Simulation summary

Within DD-PBE0, hexagonal LaInO₃ (P6₃/mmc, no. 194) (ε = -3% along [112̄0], all other strain components zero) is found to have a computed band gap of 4.37 eV.

tetragonal HfNb₃P₂ (I4mm, no. 107) was studied in DFT-PBEsol, where its atomic volume equals 16.1 Å³ per atom.

Within HISS+SOC, hexagonal Ti₄SiC₂As (P6̄m2, no. 187) is found to have a computed band gap of 0.00 eV.

cubic PtCoSi (F4̄3m, no. 216) was studied in DFT (LDA), where its atomic volume equals 13.2 Å³ per atom.

Within PET-OMat-S (machine-learned potential), monoclinic ordered Ga₀.₈In₀.₂ (C2/m, no. 12) is found to have a formation energy of 0.03 eV atom⁻¹.

tetragonal VPd₇ (I4/mmm, no. 139) (+2% uniaxial deformation along [110]) was studied in GFN1-xTB (tight binding), where its atomic volume equals 14.9 Å³ per atom.

Within DFT-r2SCAN, chalcopyrite BeSiP₂ is found to have a lattice parameter along the a axis of 5.117 angstrom, a unit cell dimension c of 10.20 angstrom, a density of 2.463 g/cc, a mean distance to the closest neighbouring atom of 2.194 angstrom and a P–neighbour distance averaged over the 4 closest atoms of 2.214 angstrom.

hexagonal K₂HfH₆ (P6̄2m, no. 189) was studied in BLYP, where its static k value equals 7.8.

Within MS1, tetragonal HfTiZnGa (I4̄m2, no. 119) is found to have an atomic volume of 16.5 Å³ per atom.

tetragonal HfNi₂Si₂ (I4/mmm, no. 139) was studied in N12 (remark: without LO-TO splitting), where its highest Γ-point phonon frequency equals 520 cm^-1.

Within DFT-PBEsol, monoclinic VBiO₅ (C2/c, no. 15) ((001) in-plane biaxial strain of +1.5%, no out-of-plane cell relaxation) is found to have a total energy per atom referenced to zero strain of 2.385 meV/atom and a half-trace of the in-plane stress tensor (compression negative) of 1.606 GPa.

Within PET-OMat-S (machine-learned potential), TiGeO4 (I-4m2) (-3% biaxial strain in the (001) plane) is found to have an atomic volume of 11.2 Å³ per atom.